DFT results

* pristine TiN(100), reaction [C4H9O3P]H* + MoCl5 → [C4H9O3P]MoCl4* + HCl at a full inhibitor layer of butylphosphonic acid (bound by BuPO3H2 → PC4H10O3* + ½ H2; 5.6 per nm²), less one molecule per cell,, supercell area of 1.78 nm²: r²SCAN+rVV10 (remark: not checked against measurements; other bonds change too) ΔE<sub>rxn</sub> (separated reactants → adsorbed products) -0.86 eV
* amorphous In-Ga-Zn oxide (In:Ga:Zn = 2:2:1), In atom (with a share of the trapped electrons; neighbours O at 2.15, 2.18, 2.27, 2.31 and 2.39 Å; nearest metal In at 2.83 Å; 2.74 Å from the defect) at interstitial H (charge -1; as a hydroxyl; nearest metals Ga at 2.4 Å, In at 2.6 Å, In at 2.7 Å, In at 3.2 Å and In at 3.2 Å): HSE06 on r²SCAN geometries (remark: such values missed their lab check, which had only other elements; a learned potential made the glass; metals trap two of the electrons, and in HSE06 such forms are almost never as stable as charge +1; includes a lasting rearrangement of the glass) ¹¹⁵In NQCC (C_Q) -280 MHz, quadrupolar asymmetry parameter η<sub>Q</sub> 0.29
* a-Al<sub>2</sub>O<sub>3</sub> (7.2 OH/nm²), intact adsorbed 1,3-dimethylimidazol-2-ylidene, θ = 0.90 nm⁻²: r²SCAN on r²SCAN+rVV10 geometries (remark: one small patch, and a learned potential made the glass; the surface is metastable, as it has a lower form) adsorbate-induced vacuum level shift relative to the adsorbate-free surface -1.31 eV
* α-cristobalite SiO2(101) with 4.9 single silanols per nm², band of the O-H stretch of hydrogen-bonded OH bonded to Si (the higher in wavenumber of 2 such; one mode per cell) at the reacting site after the step O-H* + Hf(OMe)4 → O-Hf(OMe)3* + MeOH, 1.6 nm² cell: rev-vdW-DF2 (remark: the product may have lower forms) average length of the stretching bonds 0.993 Å
* interstitial H at the coincidence interface of tetragonal MoSi2(110) with two sheets of graphene, one solute atom per 0.71 nm², matched at 4:13 surface cells, rotated by 13.9°, graphene strained by 2.1% and 1.8%: r²SCAN+rVV10 (remark: the same calculation in r2SCAN missed its lab check; an idealized interface, with no sites tried inside the graphene) Rice-Wang strengthening energy η per solute atom (η < 0 for embrittlement, solute on the graphene side after separation) 1.35 eV, change in the work of separation per area (solute on the graphene fracture surface) 0.31 J/m²
* PF3 adsorbed on Si-terminated MnP-type RhSi(011) (axes b < a < c): detailed balance with unit sticking on optB88-vdW//rev-vdW-DF2 (remark: the same calculation in rev-vdW-DF2 missed its lab check on binding energies) log10 of the rate constant for desorption in s⁻¹ at 200 °C 4.9, log10 of the rate constant for desorption in s⁻¹ at 300 °C 6.9, log10 of the rate constant for desorption in s⁻¹ at 400 °C 8.2
* β-silicon nitride, pair made of a N vacancy and a S substitutional on N (V<sub>N</sub>–S<sub>N</sub>), ground-state configuration along the migration path: r²SCAN (remark: a rival form or path lies close; not checked against measurements) lowest eigenvalue of the elastic dipole tensor in charge state +2, with the Fermi level at the VBM (positive for lattice expansion) 11.4 eV, intermediate principal value of the force dipole tensor (elastic dipole, positive for dilation of the crystal) in the +2 charge state, E<sub>F</sub> at the valence band top 13.3 eV, largest elastic dipole eigenvalue at charge +2, Fermi energy at the valence-band maximum (positive if the lattice expands) 22.9 eV
* dissociation of adsorbed CH<sub>2</sub>OH to adsorbed CH<sub>2</sub> and OH on N-terminated ε-TaN(10-11): harmonic transition-state theory on rev-vdW-DF2 (remark: this method missed its lab check on barriers) log10 of the forward rate constant in s⁻¹ at 200 °C 9.4, log10 of the forward rate constant in s⁻¹ at 300 °C 10.0, log10 of the forward rate constant in s⁻¹ at 400 °C 10.5, log10 of the reverse rate coefficient in s⁻¹ per surface site at 300 °C, for unit coverages of the reacting species -9.5
* Bi3 cluster on W(110), lowest-energy 3D or upright configuration: r²SCAN+rVV10 closest Bi···Bi contact within the cluster 2.89 Å, shortest interatomic distance to W in the surface 2.72 Å, net Bader charge of the cluster -0.32 e, μ<sub>spin</sub>(cluster), Hirshfeld 0.0 μ_B, energy to detach the cluster from the support with its shape held frozen (positive if bound) 5.92 eV
* Mo(C<sub>6</sub>H<sub>6</sub>)<sub>2</sub>(g) + 4 Si<sub>2</sub>Cl<sub>6</sub>(g) → MoSi<sub>2</sub>(s) + 2 C<sub>6</sub>H<sub>6</sub>(g) + 6 SiCl<sub>4</sub>(g): ωB97M-V with measured sublimation enthalpies and rev-vdW-DF2's formation energy of the solid (remark: this method missed its lab check) change in enthalpy on reaction, ΔH, at 298 K -4.40 eV
* isolated Al⁰–Cu⁰ atom pair, zero of energy at infinitely separated atoms, lowest electronic state obtained: scalar-relativistic LDA (remark: not checked against measurements) E<sub>int</sub> at R = 0.5 Å 736.8 eV, E<sub>int</sub> at R = 0.6 Å 424.9 eV, E<sub>int</sub> at R = 0.7 Å 254.8 eV, E<sub>int</sub> at R = 0.8 Å 148.9 eV, E<sub>int</sub> at R = 0.9 Å 87.42 eV, E<sub>int</sub> at R = 1 Å 52.64 eV
* Y3Ni4B4C3 in I4/mmm, r2SCAN structure: r²SCAN+SOC + Boltzmann transport with a constant mean free path (remark: the same calculation in r2SCAN missed its lab check) low-field ordinary Hall constant at 295 K for a field applied along the a direction (positive if hole-like) -6.31 ×10⁻¹⁰ m³/C, low-field ordinary R<sub>H</sub> (295 K, H ∥ c) -6.82 ×10⁻¹⁰ m³/C, ordinary R<sub>H</sub> at 295 K (low-field limit, directional average, negative if electron-like) -6.48 ×10⁻¹⁰ m³/C